Simulation summary

formula  symmetry  theory  remark  spin moment of Rh [μB]
HoRh  Pm-3m, cubic  DFT (PBEsol)  4f moments left out  0.00